Calculated properties

## HgCd₃STe₃ in Pm, under 1.5 GPa pressure
r2SCANh results
computed minimum direct band gap: 1.090 eV

## Zn₃Hg₃S₄Se₂ in P3m1
PET-MAD-S 1.6 (machine-learned potential) results
lowest q = 0 optical phonon frequency ν_opt (minus sign if imaginary): 20.56 cm^-1
isotropic average of the lattice thermal conductivity tensor at 300 K: 1.271 W m-1 K-1
κL (⊥ c, 300 K): 1.596 W m-1 K-1
lattice thermal conductivity parallel to c (300 K): 0.623 W m-1 K-1
κl,avg (300 K, no isotope scattering): 1.294 W m-1 K-1